Relaxed structures from a DFT study of interstitial B in Mg3CdTe4 (P-43m)

They can include metastable forms and reference structures, such as a clean host or a free molecule. Learned potentials proposed many of the starting structures, and made any amorphous part.

A periodic cell (BCd6Mg18Te24, charge -2, atomic moments summing to 0.4 μB), relaxed in r2SCAN+rVV10 with forces of up to 0.16 eV/Å left:
49
Lattice="6.4584 -6.4584 6.4584 6.4584 -6.4584 -6.4584 6.4584 12.9167 0" pbc="T T T"
Te 8.133 -4.787 -4.784
Te 11.349 -1.504 -4.809
Te 11.249 5.085 -4.758
Mg 9.633 0.051 -3.254
Mg 12.895 3.388 -3.303
Mg 9.713 -6.41 -3.215
Mg 6.51 -3.215 -3.217
Mg 9.631 6.935 -3.204
Te 14.599 -1.697 -1.809
Te 11.216 1.742 -1.741
Te 8.089 5.057 -1.74
Te 8.148 -8.081 -1.614
Te 11.304 -4.784 -1.586
Te 8.132 -1.616 -1.588
Te 4.977 1.792 -1.571
Te 17.781 1.574 -1.507
Te 5 -4.735 -1.448
B 2.144 -1.256 -1.098
Cd 12.722 -0.226 -0.366
Cd 0.356 -0.325 -0.215
Mg 9.601 3.375 -0.137
Cd 12.92 -6.467 0.046
Mg 3.419 -2.772 -0.03
Cd 6.471 0.014 0.034
Cd 6.532 6.661 0.002
Cd 6.612 -6.439 0.093
Mg 9.602 -3.327 0.09
Mg 16.193 -3.037 0.074
Mg 3.304 3.245 0.112
Mg 16.145 3.214 0.075
Te 14.363 1.356 1.195
Te 11.145 4.936 1.53
Te 14.547 -4.721 1.608
Te 11.198 -1.613 1.593
Te 8.162 1.687 1.581
Te 8.172 8.333 1.575
Te 11.311 -8.042 1.697
Te 8.245 -4.977 1.872
Te 5.063 -1.578 1.879
Mg 12.469 2.837 2.735
Mg 12.946 -3.083 3.194
Mg 6.435 3.196 3.159
Mg 9.667 6.643 3.215
Mg 9.603 -0.02 3.258
Mg 6.545 -3.371 3.384
Mg 9.779 -6.647 3.749
Te 14.725 3.618 3.845
Te 8.134 -1.665 4.918
Te 11.126 1.64 4.864

A periodic cell (BCd6Mg18Te24, charge -2, atomic moments summing to 0.4 μB), relaxed in r2SCAN+rVV10 with forces of up to 0.14 eV/Å left:
49
Lattice="6.4584 -6.4584 6.4584 6.4584 -6.4584 -6.4584 6.4584 12.9167 0" pbc="T T T"
Te 8.016 -4.969 -4.858
Te 8.309 1.486 -4.804
Te 11.195 4.731 -4.81
Mg 11.108 0.658 -4.044
Mg 6.542 3.053 -3.304
Mg 9.643 6.444 -3.276
Mg 9.583 -6.629 -3.23
Mg 12.753 -3.388 -3.154
Mg 6.573 -3.222 -3.207
Mg 12.763 3.035 -3.104
Te 8.28 -1.574 -1.831
Te 4.861 -4.862 -1.721
Te 4.869 1.497 -1.699
Te 17.504 1.498 -1.674
Te 8.101 4.725 -1.714
Te 14.394 -1.709 -1.625
Te 11.188 -5.02 -1.535
Te 14.371 4.813 -1.497
Te 11.1 1.583 -1.37
Mg 3.453 -2.917 -0.386
Mg 16.112 -3.293 -0.109
Mg 9.591 -3.216 -0.081
Cd 6.736 -0.044 -0.121
Mg 3.142 3.014 -0.112
Cd 19.201 -0.051 -0.021
Mg 16.073 3.191 0.003
Cd 13.019 -6.531 0.065
Cd 12.836 -0.07 0.075
Mg 9.581 3.263 0.13
Cd 12.797 6.459 0.135
Cd 6.856 6.1 0.379
Te 4.955 -1.486 1.536
Te 11.286 -8.175 1.632
Te 8.008 -4.759 1.639
Te 4.697 4.468 1.575
Te 11.255 -1.787 1.684
Te 14.445 1.645 1.68
Te 8.092 1.59 1.766
Te 11.035 4.958 1.758
Te 8.607 9.104 1.793
B 6.912 7.616 1.993
Mg 8.997 6.58 2.978
Mg 9.661 -6.448 3.097
Mg 6.239 -3.301 3.239
Mg 12.698 3.209 3.244
Mg 9.73 -0.076 3.306
Te 14.43 4.913 4.655
Te 8.019 -1.766 4.784
Te 11.357 1.472 4.929

A periodic cell (BCd12Mg36Te48, charge -2, atomic moments summing to 0.4 μB), relaxed in r2SCAN+rVV10:
97
Lattice="6.4584 12.9167 6.4584 6.4584 6.4584 -12.9167 -6.4584 12.9167 -6.4584" pbc="T T T"
Mg 0.139 16.218 -16.017
Te 1.875 17.867 -14.68
Te 4.9 14.427 -14.445
Te 4.825 27.554 -14.442
Te 4.807 21.076 -14.246
Mg 3.242 16.176 -13.007
Cd 0.131 19.269 -13.037
Mg 3.335 9.674 -12.864
Cd 0.056 12.907 -12.898
Mg -3.202 16.129 -12.875
Cd 6.423 25.799 -12.878
Cd 6.504 19.39 -12.798
Mg 3.144 22.645 -12.76
Te 1.747 14.527 -11.31
Te 8.014 14.616 -11.263
Te -1.575 17.768 -11.334
Te 4.926 11.235 -11.207
Te 4.8 17.743 -11.248
Te 1.543 20.995 -11.221
Te 4.805 24.21 -11.179
Te 8.027 27.368 -11.191
Mg 0.036 16.114 -9.795
Mg 6.649 9.622 -9.703
Mg 3.251 12.858 -9.655
Mg 3.187 19.374 -9.687
Mg 6.5 22.606 -9.662
Mg 3.311 6.474 -9.641
Mg 0.019 9.675 -9.638
Mg 9.593 13.109 -9.567
Mg 6.44 16.202 -9.647
Mg 3.24 25.887 -9.627
Te -1.66 14.487 -8.445
Te 4.92 8.116 -8.087
Te 4.815 14.565 -8.082
Te 1.562 17.756 -8.095
Te 8.129 17.774 -8.051
Te 4.833 20.994 -8.115
Te 1.618 24.216 -8.087
Te 4.88 27.49 -8.056
Te 1.617 11.282 -8.023
Te 8.104 11.326 -8.028
Te 8.159 24.154 -8.048
Mg 3.256 9.658 -6.464
Mg 3.241 16.223 -6.504
Mg 3.251 22.603 -6.494
Cd 0.039 6.44 -6.416
Cd -0.224 12.778 -6.423
Cd 6.44 12.952 -6.42
Cd 6.505 19.443 -6.427
Cd 0.023 19.491 -6.449
Cd -6.225 12.963 -6.343
Mg 9.736 16.252 -6.348
Mg -2.192 15.677 -5.989
B -0.381 14.472 -4.959
Te 4.868 24.142 -4.861
Te 1.739 8.015 -4.791
Te -1.728 10.814 -4.769
Te 4.794 11.309 -4.81
Te -4.52 14.546 -4.773
Te 8.107 14.589 -4.794
Te 4.865 17.776 -4.844
Te 11.408 17.794 -4.755
Te 8.155 21.025 -4.775
Te 1.698 21.054 -4.792
Te -1.682 18.108 -4.721
Te 1.838 14.897 -4.554
Mg -2.11 13.376 -3.787
Mg 3.16 25.752 -3.354
Mg -0.311 16.156 -3.262
Mg 3.249 6.331 -3.151
Mg -3.166 6.437 -3.193
Mg 0.043 9.52 -3.173
Mg 6.408 9.709 -3.205
Mg 3.196 12.918 -3.199
Mg 6.461 16.18 -3.21
Mg 3.186 19.294 -3.208
Mg 0.001 22.6 -3.199
Mg 0.137 3.297 -3.103
Te 4.843 20.914 -1.66
Te 4.78 8.133 -1.624
Te 1.586 11.291 -1.617
Te 4.808 14.578 -1.635
Te 1.53 17.722 -1.622
Te 8.142 17.738 -1.627
Te 1.67 24.145 -1.619
Te 1.888 4.643 -1.458
Cd 0.163 6.287 -0.02
Mg 3.194 9.706 0.033
Cd 6.416 12.935 -0.013
Mg 3.206 16.198 -0.003
Mg 3.138 22.386 -0.018
Te 8.033 14.557 1.61
Te 4.829 11.277 1.654
Te 1.734 14.554 1.715
Te 4.88 17.698 1.675
Mg 3.336 12.94 3.322
Te 4.965 14.538 4.915

A periodic cell (BCd12Mg36Te48, charge -2, atomic moments summing to 0.4 μB), relaxed in r2SCAN+rVV10:
97
Lattice="6.4584 12.9167 6.4584 6.4584 6.4584 -12.9167 -6.4584 12.9167 -6.4584" pbc="T T T"
Te 1.621 20.997 -17.682
Mg 0.043 16.168 -16.155
Te 1.697 17.723 -14.538
Te 4.838 20.948 -14.501
Te 4.694 27.536 -14.277
Cd 0.193 13.082 -12.996
Mg 3.209 22.661 -12.973
Mg 3.273 9.732 -12.878
Mg 3.372 16.17 -12.938
Cd 0.046 19.373 -12.916
Cd 6.446 25.865 -12.889
Cd 6.43 6.489 -12.837
Te 4.934 11.301 -11.274
Te 1.776 14.619 -11.276
Te -1.615 17.725 -11.31
Te 4.985 17.685 -11.27
Te 1.698 20.999 -11.3
Te 4.822 24.21 -11.259
Mg 3.303 19.332 -9.755
Mg 6.55 22.639 -9.762
Mg 3.225 25.956 -9.794
Mg 3.299 12.891 -9.684
Mg 6.665 16.041 -9.707
Mg -0.005 16.103 -9.712
Mg -0.004 22.523 -9.67
Mg 3.224 6.524 -9.622
Mg 6.601 9.79 -9.573
Te 1.614 24.327 -8.257
Te 8.333 11.415 -8.219
Te -1.651 14.455 -8.179
Te 1.725 17.656 -8.191
Te 4.931 20.998 -8.222
Te 4.887 8.131 -8.08
Te 1.647 11.253 -8.123
Te 4.935 14.505 -8.113
Te 8.08 17.813 -8.073
Te 11.286 21.037 -8.073
Te 8.178 24.222 -8.124
Te 4.842 27.509 -8.124
Mg 3.547 22.941 -6.858
Cd -0.049 6.569 -6.511
Cd 6.63 12.793 -6.535
Cd 0.032 12.926 -6.479
Mg -3.289 16.016 -6.544
Mg 3.331 16.117 -6.511
Mg 3.263 9.702 -6.45
Cd 6.411 19.397 -6.396
Mg 9.583 16.262 -6.321
Cd 0.459 19.078 -6.122
Te 1.686 14.554 -4.854
Te -1.705 17.447 -4.883
Te 5.039 24.362 -4.936
Te 1.688 8.071 -4.832
Te -1.592 11.258 -4.842
Te 4.901 11.263 -4.842
Te 7.947 14.657 -4.789
Te 4.647 17.889 -4.792
Te 8.102 21.047 -4.807
Te 11.264 17.789 -4.722
Te 2.24 22.05 -4.679
B 0.543 20.56 -4.457
Mg -1.715 20.061 -3.986
Mg 2.64 19.53 -3.523
Mg 3.307 12.929 -3.287
Mg 3.191 25.67 -3.285
Mg -3.124 6.489 -3.22
Mg 3.34 6.497 -3.185
Mg 0.07 9.684 -3.248
Mg -3.186 12.9 -3.244
Mg -0.023 16.085 -3.217
Mg 6.335 16.28 -3.217
Mg 6.378 22.587 -3.232
Mg -0.052 22.455 -3.121
Te 1.669 4.81 -1.691
Te 1.725 11.284 -1.688
Te 4.691 20.942 -1.733
Te -1.489 8.067 -1.595
Te 4.83 14.569 -1.62
Te 1.568 17.746 -1.628
Te 8.073 17.779 -1.617
Te 5.008 7.959 -1.535
Te 1.556 24.224 -1.537
Mg 3.342 9.664 -0.085
Cd 0.091 12.886 -0.02
Cd 6.467 12.889 0.022
Mg 9.675 16.148 -0.013
Mg 3.239 16.201 -0.038
Mg 3.239 22.6 -0.033
Cd 0.234 6.484 0.095
Te 8.115 14.528 1.64
Te 1.707 14.563 1.6
Te 4.862 17.762 1.606
Te 1.97 8.024 1.696
Te 4.855 11.262 1.663
Te 1.689 21.011 1.669
Mg 3.267 12.917 3.223
Mg 6.46 16.141 3.209

A periodic cell (BCd6Mg18Te24, charge +1), relaxed in r2SCAN+rVV10:
49
Lattice="6.4584 -6.4584 6.4584 6.4584 -6.4584 -6.4584 6.4584 12.9167 0" pbc="T T T"
Te 8.095 -4.761 -4.779
Te 11.151 -1.697 -4.783
Te 11.221 4.848 -4.805
Mg 9.638 -6.55 -3.241
Mg 6.287 -3.229 -3.25
B 9.628 -3.232 -3.248
Mg 9.615 0.096 -3.245
Mg 12.85 3.234 -3.236
Mg 9.592 6.452 -3.215
Te 11.169 -4.769 -1.689
Te 8.093 -1.709 -1.705
Te 4.785 1.604 -1.667
Te 14.493 -1.615 -1.634
Te 11.223 1.649 -1.634
Te 17.689 1.645 -1.61
Te 8.015 4.809 -1.607
Te 14.482 4.814 -1.635
Te 11.212 8.067 -1.626
Mg 3.164 3.228 -0.12
Cd 12.867 -6.458 0.004
Mg 16.095 -3.188 0.001
Cd 6.397 -0.019 -0.013
Cd 12.86 0.019 -0.006
Cd 19.304 -0.011 0.001
Mg 9.645 3.243 0.007
Mg 16.054 3.211 0.004
Cd 12.849 6.435 -0.001
Cd 6.405 6.473 0
Mg 9.608 9.65 0
Mg 9.627 -3.234 0.097
Te 11.183 -8.066 1.6
Te 8.009 -4.842 1.639
Te 14.472 -4.785 1.611
Te 4.778 -1.669 1.603
Te 11.235 -1.614 1.639
Te 8.051 1.606 1.596
Te 14.472 1.638 1.655
Te 11.229 4.818 1.652
Te 8.022 8.08 1.657
Mg 9.6 -6.465 3.23
Mg 6.386 -3.246 3.228
Mg 12.854 -3.211 3.23
Mg 9.643 0.016 3.225
Mg 6.489 3.221 3.211
Mg 9.649 6.463 3.237
Mg 12.85 3.229 3.263
Te 8.01 -1.609 4.784
Te 11.202 1.634 4.854
Te 14.5 4.828 4.851

A periodic cell (BCd6Mg18Te24, charge -1), relaxed in r2SCAN+rVV10 with forces of up to 0.12 eV/Å left:
49
Lattice="6.4584 -6.4584 6.4584 6.4584 -6.4584 -6.4584 6.4584 12.9167 0" pbc="T T T"
Te 8.243 -4.739 -5.104
Te 11.259 -1.555 -4.755
Te 10.621 4.477 -4.514
Mg 13.402 4.232 -4.164
Mg 9.447 -6.812 -3.708
Mg 6.54 -3.311 -3.381
Mg 6.559 3.27 -3.268
Mg 12.825 -3.287 -3.221
Mg 9.693 0.104 -3.14
Mg 9.452 6.522 -3.113
Te 11.128 -5.014 -1.839
Te 4.915 -4.895 -1.759
Te 8.138 -1.726 -1.701
Te 11.351 1.786 -1.729
Te 14.386 -1.582 -1.637
Te 4.995 1.636 -1.638
Te 17.611 1.618 -1.61
Te 14.488 4.826 -1.639
Te 7.972 4.865 -1.463
Te 1.852 -1.405 -1.316
Cd 12.734 -6.533 -0.116
Mg 9.752 -3.342 -0.083
Mg 15.855 -3.34 -0.083
Mg 3.436 3.345 -0.118
Cd 6.472 -6.462 0.025
Mg 3.455 -3.279 -0.024
Cd 6.597 -0.063 -0.005
Cd 12.734 0.138 -0.002
Mg 9.772 3.237 -0.019
Mg 15.987 3.207 0.003
Cd 6.363 6.58 0.086
Cd 18.545 -0.187 0.327
B 1.324 -0.57 0.877
Te 11.223 -8.191 1.618
Te 14.388 -4.999 1.587
Te 5.091 -1.787 1.643
Te 11.27 -1.679 1.612
Te 8.124 1.679 1.626
Te 8.106 8.221 1.556
Te 8.176 -4.885 1.661
Te 11.258 4.908 1.717
Te 14.383 1.758 1.768
Mg 9.72 0.031 3.179
Mg 9.525 6.51 3.216
Mg 9.826 -6.44 3.272
Mg 6.584 -3.362 3.361
Mg 12.951 3.506 3.462
Te 8.152 -1.594 4.811
Te 11.246 1.731 4.825

A periodic cell (BCd6Mg18Te24, charge -1), relaxed in r2SCAN+rVV10 with forces of up to 0.10 eV/Å left:
49
Lattice="6.4584 -6.4584 6.4584 6.4584 -6.4584 -6.4584 6.4584 12.9167 0" pbc="T T T"
Cd 12.923 6.302 -6.373
Te 8.092 -4.891 -4.871
Te 11.118 -1.48 -4.74
Te 11.24 4.743 -4.745
Mg 6.487 -3.345 -3.255
Mg 9.719 6.539 -3.255
Mg 12.791 -3.072 -3.183
Mg 9.556 0.129 -3.111
Mg 12.977 3.3 -3.081
Te 8.213 -7.959 -1.701
Te 8.129 -1.793 -1.661
Te 8.028 5.013 -1.659
Te 4.891 -4.889 -1.573
Te 11.325 -4.865 -1.644
Te 1.707 -1.678 -1.593
Te 14.483 -1.544 -1.568
Te 11.214 1.739 -1.56
Te 5.014 1.828 -1.511
Te 17.722 1.512 -1.447
Mg 9.635 -9.598 -0.028
Cd 6.595 -6.579 0.043
Cd 12.916 -6.502 0.01
Mg 9.706 -3.351 0.003
Mg 16.075 -3.197 0.008
Mg 9.638 3.435 -0.026
Cd 6.222 6.505 -0.041
Mg 9.596 9.469 0.019
Cd 12.845 0.084 0.059
Mg 3.264 3.235 0.081
Cd 6.255 -0.889 0.241
B 5.716 1.241 0.663
Te 7.83 1.939 1.457
Te 11.135 -1.554 1.617
Te 11.309 -8.119 1.698
Te 14.463 -4.758 1.656
Te 14.531 1.708 1.653
Te 11.252 4.9 1.701
Te 7.891 8.015 1.656
Te 8.194 -4.907 1.767
Te 4.487 -2.217 2.04
Mg 4.2 0.598 2.242
Mg 9.409 0.138 3.052
Mg 12.899 -3.035 3.185
Mg 12.891 3.279 3.256
Mg 9.624 6.536 3.273
Mg 9.875 -6.439 3.406
Mg 6.508 -3.431 3.416
Te 11.107 1.686 4.709
Te 8.104 -1.617 4.806

A periodic cell (BCd6Mg18Te24, charge +2, atomic moments summing to 0.5 μB), relaxed in r2SCAN+rVV10 with forces of up to 0.20 eV/Å left:
49
Lattice="6.4584 -6.4584 6.4584 6.4584 -6.4584 -6.4584 6.4584 12.9167 0" pbc="T T T"
Te 11.231 4.869 -4.762
Te 8.217 -4.653 -4.668
Te 11.039 -1.816 -4.671
Mg 9.653 -6.635 -3.256
Mg 6.211 -3.234 -3.267
Mg 9.591 0.165 -3.268
B 9.615 -3.216 -3.245
Mg 12.851 3.228 -3.225
Mg 9.56 6.451 -3.201
Te 11.069 -4.659 -1.828
Te 8.205 -1.832 -1.837
Te 4.786 1.589 -1.713
Te 11.252 -11.243 -1.589
Te 14.515 -1.595 -1.625
Te 11.22 1.65 -1.64
Te 7.995 4.79 -1.586
Te 14.482 4.797 -1.633
Te 11.197 8.043 -1.629
Te 8.05 11.28 -1.576
Mg 3.156 3.236 -0.192
Cd 12.858 -6.457 0.007
Mg 16.113 -3.148 0.017
Cd 12.858 0.027 -0.013
Cd 19.267 -0.043 -0.022
Mg 16.027 3.192 0.013
Mg 9.685 3.268 0
Cd 12.852 6.428 -0.007
Cd 6.444 6.515 -0.021
Mg 9.593 9.601 0
Cd 6.323 0.061 0.056
Mg 9.635 -3.243 0.151
Te 11.156 -8.05 1.568
Te 8.011 -4.861 1.647
Te 14.442 -4.748 1.57
Te 4.798 -1.722 1.57
Te 11.243 -1.601 1.639
Te 8.103 1.594 1.567
Te 14.454 1.635 1.671
Te 11.248 4.82 1.672
Te 8.024 8.055 1.698
Mg 9.579 -6.493 3.227
Mg 6.41 -3.259 3.224
Mg 12.85 -3.195 3.22
Mg 9.665 0.013 3.229
Mg 6.582 3.225 3.202
Mg 12.848 3.224 3.288
Mg 9.689 6.464 3.261
Te 7.988 -1.574 4.759
Te 11.185 1.631 4.887

A periodic cell (BCd6Mg18Te24, charge +2, atomic moments summing to 0.6 μB), relaxed in r2SCAN+rVV10 with forces of up to 0.24 eV/Å left:
49
Lattice="6.4584 -6.4584 6.4584 6.4584 -6.4584 -6.4584 6.4584 12.9167 0" pbc="T T T"
Te 8.008 -4.94 -4.965
Te 11.209 4.901 -4.794
Te 8.036 1.681 -4.686
Mg 6.383 -3.4 -3.361
Mg 9.849 0.112 -3.316
Mg 12.812 3.314 -3.157
Mg 9.704 6.592 -3.183
Mg 9.497 -6.29 -3.064
Mg 12.786 -3.092 -3.112
Mg 6.455 3.289 -3.054
Te 8.703 -2.228 -2.166
Te 11.172 -11.123 -1.688
Te 11.431 -4.973 -1.577
Te 14.501 -1.567 -1.6
Te 14.468 4.888 -1.551
Te 8.082 4.966 -1.617
Te 4.823 -4.707 -1.494
Te 11.226 1.663 -1.51
Te 4.917 1.553 -1.221
Cd 7.108 -0.956 -0.604
Cd 6.475 6.708 -0.106
Mg 3.162 -3.039 -0.001
Mg 9.526 3.272 -0.009
Mg 9.632 -9.598 0.075
Mg 9.893 -3.444 0.125
Mg 16.047 -3.164 0.076
Cd 12.89 0.005 0.098
Cd 12.834 6.47 0.13
Cd 13.007 -6.538 0.161
Mg 3.178 3.328 0.184
B 5.93 0.536 0.539
Te 4.956 4.953 1.536
Te 4.861 -1.202 1.596
Te 7.684 1.563 1.556
Te 8.071 -4.776 1.733
Te 11.23 -1.647 1.744
Te 14.511 1.685 1.674
Te 11.105 4.843 1.67
Te 8.045 8.288 1.651
Te 11.248 -8.033 1.765
Mg 9.551 0.005 3.235
Mg 12.793 3.247 3.188
Mg 9.568 6.567 3.225
Mg 6.44 -3.106 3.256
Mg 9.646 -6.427 3.386
Te 11.099 1.721 4.783
Te 14.423 4.84 4.786
Te 8.109 -1.653 4.893
Cd 12.718 6.453 6.319

A periodic cell (BCd12Mg36Te48, charge +3), relaxed in r2SCAN+rVV10:
97
Lattice="6.4584 12.9167 6.4584 6.4584 6.4584 -12.9167 -6.4584 12.9167 -6.4584" pbc="T T T"
Te 1.868 23.949 -14.805
Te 1.596 17.711 -14.527
Mg 3.198 16.085 -12.951
Cd 6.434 12.939 -12.935
Cd -0.025 19.349 -12.901
Cd 6.697 19.153 -12.667
Mg 3.229 22.59 -12.724
Te 4.799 11.304 -11.32
Te 1.622 14.539 -11.292
Te -1.653 17.73 -11.282
Te 4.754 17.738 -11.307
Te 4.843 24.233 -11.266
Te 8.101 27.463 -11.272
Te 1.596 20.966 -11.241
Mg 6.249 9.654 -9.702
Mg 3.179 12.884 -9.72
Mg 9.675 13.131 -9.693
Mg -0.033 16.118 -9.738
Mg 6.47 16.208 -9.706
Mg 3.216 19.368 -9.654
Mg 0.016 22.611 -9.66
Mg 6.462 29.011 -9.675
Mg 6.415 22.624 -9.637
Mg 3.236 25.807 -9.636
Te 4.817 14.558 -8.185
Te 4.78 8.041 -8.071
Te 1.627 11.271 -8.112
Te -1.62 14.514 -8.128
Te 1.608 17.68 -8.097
Te 8.1 17.791 -8.127
Te 4.791 21 -8.084
Te 1.628 24.183 -8.071
Te 8.075 24.201 -8.092
Te 4.811 27.467 -8.086
Mg -3.238 16.152 -6.668
Cd 0.277 19.679 -6.736
Mg 3.181 9.668 -6.493
Cd 0.016 12.906 -6.486
Mg 3.27 16.145 -6.472
Mg 9.687 16.212 -6.491
Cd 6.457 19.389 -6.469
Cd 6.436 25.823 -6.463
Mg 3.238 22.611 -6.438
Mg 9.631 22.618 -6.445
Cd 6.195 13.222 -6.202
Te -1.6 11.239 -4.876
Te 4.839 11.223 -4.861
Te 1.694 14.514 -4.876
Te 4.86 17.713 -4.853
Te 1.635 8.088 -4.835
Te 8.17 14.558 -4.832
Te 11.28 17.744 -4.774
Te 1.649 21.009 -4.758
Te 8.083 21.002 -4.831
Te 4.829 24.187 -4.823
Te -4.579 14.772 -4.597
Te -1.871 17.511 -4.592
Mg 3.218 6.451 -3.273
Mg -0.023 9.633 -3.255
Mg 3.276 12.905 -3.258
Mg -0.024 22.653 -3.252
Mg 3.235 25.829 -3.277
Mg -3.215 12.699 -3.236
B -3.226 16.146 -3.245
Mg 6.489 16.148 -3.233
Mg 0.226 16.153 -3.247
Mg 3.307 19.339 -3.235
Mg 9.62 19.372 -3.219
Mg 6.456 22.592 -3.242
Te -1.852 14.783 -1.884
Te 1.601 4.869 -1.669
Te -1.656 8.077 -1.66
Te 1.608 11.298 -1.706
Te 4.844 14.537 -1.68
Te 4.756 8.121 -1.643
Te 8.089 17.719 -1.622
Te 1.676 17.782 -1.615
Te 4.842 20.996 -1.648
Te -1.605 21.063 -1.612
Te 1.684 24.183 -1.641
Mg 3.212 9.765 0.002
Cd 6.46 12.931 -0.01
Mg 9.677 16.13 0.006
Mg 3.29 16.152 -0.049
Cd 0.016 19.398 0.009
Cd 6.46 19.36 -0.006
Mg 3.246 22.536 0.001
Te 1.599 8.153 1.588
Te 4.801 11.334 1.635
Te 8.089 14.54 1.633
Te 1.621 14.646 1.618
Te 4.82 17.736 1.62
Mg 3.22 12.991 3.213
Mg 6.479 16.167 3.174
Mg 3.218 19.343 3.219
Te 4.823 14.63 4.817
Cd 6.18 12.646 6.168

A periodic cell (BCd12Mg36Te48, charge +1), relaxed in r2SCAN+rVV10:
97
Lattice="6.4584 12.9167 6.4584 6.4584 6.4584 -12.9167 -6.4584 12.9167 -6.4584" pbc="T T T"
Te 1.625 17.717 -14.623
Te 4.819 27.518 -14.531
Mg 3.241 16.112 -12.992
Cd 0.023 19.355 -12.95
Mg 3.201 22.598 -12.963
Cd -0.076 13.002 -12.918
Cd 6.433 25.84 -12.911
Te 4.871 11.202 -11.351
Te 7.967 21.026 -11.359
Te 1.695 14.521 -11.326
Te -1.58 17.71 -11.3
Te 4.785 17.721 -11.334
Te 1.636 20.999 -11.316
Te 4.763 24.216 -11.319
Te 8.067 27.506 -11.295
Mg 6.527 9.501 -9.903
Mg -3.03 13.079 -9.751
Mg 6.403 16.105 -9.753
Mg 9.504 19.343 -9.808
Mg 3.269 12.846 -9.738
Mg 0.171 16.212 -9.736
Mg 3.247 19.385 -9.714
Mg 0.005 22.567 -9.695
Mg 6.397 22.631 -9.717
Mg 3.166 25.824 -9.704
Mg 9.641 25.852 -9.677
Mg 6.388 29.055 -9.703
Te 8.079 11.167 -8.257
Te 10.914 21.148 -8.254
Te 4.878 8.021 -8.213
Te 1.686 11.23 -8.128
Te 4.803 14.505 -8.135
Te -1.405 14.591 -8.134
Te 7.997 17.714 -8.139
Te 4.792 21.038 -8.1
Te 1.602 24.186 -8.087
Te 7.969 24.286 -8.122
Te 4.729 27.489 -8.103
Te 1.69 17.803 -8.045
Cd 6.385 12.738 -6.584
Mg -2.977 16.241 -6.606
Mg 3.277 9.6 -6.532
Cd 0.141 12.907 -6.46
Mg 9.431 15.98 -6.512
Mg 3.27 16.134 -6.47
Cd 6.41 19.382 -6.486
Mg 3.207 22.622 -6.453
Mg 9.514 22.716 -6.462
Mg 3.186 3.243 -6.421
B -5.425 12.881 -6.446
Cd 11.781 19.277 -6.395
Cd 0.079 19.466 -6.391
Mg -3.051 9.618 -6.317
Te -4.485 14.361 -5.087
Te 1.714 8.01 -4.857
Te 4.797 11.187 -4.851
Te 7.912 14.387 -4.86
Te -1.419 11.222 -4.799
Te 1.704 14.552 -4.798
Te 4.814 17.75 -4.816
Te -1.56 17.777 -4.808
Te 8.043 21.011 -4.833
Te 4.822 24.201 -4.836
Te 1.639 21.132 -4.694
Te 10.79 17.456 -4.613
Mg 3.288 6.404 -3.223
Mg 0.167 9.602 -3.197
Mg -3.052 12.755 -3.209
Mg 3.27 12.866 -3.228
Mg 0.042 16.134 -3.232
Mg 6.412 16.101 -3.242
Mg -3.203 19.384 -3.239
Mg 3.219 19.372 -3.216
Mg 6.44 22.609 -3.231
Mg 9.479 19.371 -3.11
Mg 0.05 22.754 -3.048
Te -1.59 8.068 -1.677
Te -1.644 14.555 -1.68
Te 1.656 4.779 -1.64
Te 4.847 8.07 -1.614
Te 1.704 11.253 -1.591
Te 4.796 14.533 -1.608
Te 1.62 17.757 -1.622
Te 4.828 20.998 -1.634
Te 7.957 17.691 -1.547
Te 1.964 24.414 -1.447
Cd -0.043 12.872 -0.069
Cd 0.031 6.45 -0.018
Cd 6.456 12.92 0.012
Mg 3.192 16.136 0.003
Mg 3.306 9.674 0.053
Cd 6.381 19.361 0.076
Te 1.654 8.081 1.624
Te 4.861 11.302 1.714
Te 8.074 14.547 1.687
Te 4.756 17.717 1.684
Mg 6.413 16.129 3.263
